Computed values

1. Ru2RhPt (space group P4mm): r2SCAN+rVV10 (remark: doubtful: it includes the strain energy of another functional's geometry) formation energy 0.00 eV/atom
2. Tl2S2Te (space group Cmc21): r2SCAN formation energy -0.29 eV/atom
3. Al3GaNPAs2 (space group Cm): PET-MAD-S 1.6 (machine-learned potential) formation energy -0.63 eV/atom
4. Sr5N2Se2 (space group C2/m): PBEsol formation energy -1.21 eV/atom
5. Pd2TeSe6 (space group P-31m): PBEsol (remark: doubtful: it relaxed to a cell whose proportions differ from the given one's by over 8%) formation energy -0.22 eV/atom
6. Pd4SiP (space group I41/amd): r2SCAN formation energy -0.53 eV/atom
7. Cu4Ni2InSn (space group Imma): SOGGA11 (remark: doubtful: it includes the strain energy of another functional's geometry) formation energy -0.03 eV/atom
8. Hf4NbMoC6 (space group Amm2): PET-MAD-S 1.6 (machine-learned potential) formation energy -0.71 eV/atom
9. Nb2TaV2Al (space group C2/m): PBEsol formation energy -0.06 eV/atom
10. Nb4NiP (space group P4/mcc): HSE06 (remark: doubtful: it includes the strain energy of another functional's geometry) formation energy -0.52 eV/atom
11. InGaSTe (space group R3m): TM (remark: doubtful: it includes the strain energy of another functional's geometry) formation energy -0.42 eV/atom
12. Sc2GeN (space group P63/mmc): r2SCAN formation energy -1.46 eV/atom
13. ZrSnSe4 (space group Pmn21), sheet, 1 layer: HSE06+D3(BJ) (remark: doubtful: it includes the strain energy of another functional's geometry) formation energy -0.78 eV/atom
14. Zr4Ag3AuZn8 (space group Imm2): PET-OMAD-S (machine-learned potential) formation energy -0.28 eV/atom
15. Mg4La2IrRh (space group Amm2): PBEsol formation energy -0.42 eV/atom
16. Pt4Ag5 (space group I4/mmm): PET-OMAD-S (machine-learned potential) formation energy 0.05 eV/atom
17. NaLiTe (space group P4/nmm): PET-OMAD-S (machine-learned potential) formation energy -0.99 eV/atom
18. Ta3Mo8 (space group C2/m): PBEsol formation energy -0.14 eV/atom
19. SrHOI (space group C2/m): vdW-DF-cx formation energy -2.15 eV/atom
20. Cs4Cu3AgO4 (space group Fmm2): r2SCAN+D3(BJ) formation energy -1.01 eV/atom
21. Al5PAsSb3 (space group R3m): PBEsol formation energy -0.22 eV/atom
22. Mg2ZrTiO6 (space group R3): PBEsol formation energy -3.12 eV/atom
23. AlBiSe (space group P21/m), freestanding sheet, 1 layer: optB88-vdW (remark: doubtful: it includes the strain energy of another functional's geometry) formation energy -0.41 eV/atom
24. Ba3Ca (space group P4/mmm): r2SCAN+SOC formation energy 0.03 eV/atom
25. K4AgAuBr10 (space group P4mm): r2SCAN formation energy -1.21 eV/atom
26. Cd2SnPbP3Sb (space group P1): PBEsol formation energy 0.05 eV/atom
27. Sc5ZrAu4 (space group P4/mmm): HSE06 (remark: doubtful: it includes the strain energy of another functional's geometry) formation energy -0.67 eV/atom
28. YRhPO (space group P4/nmm): WC (remark: doubtful: it includes the strain energy of another functional's geometry) formation energy -2.15 eV/atom
29. Cs4Co2SeS3F2 (space group Cm): r2SCAN+rVV10 (remark: doubtful: it includes the strain energy of another functional's geometry) formation energy -1.43 eV/atom
30. HfTiAuN (space group Cmcm): r2SCAN formation energy -1.36 eV/atom
31. orthorhombic BiVO4: HSE06 formation energy -2.00 eV/atom
32. Sc2Rh4Zn2B (space group I4/mmm): HSE06 formation energy -0.90 eV/atom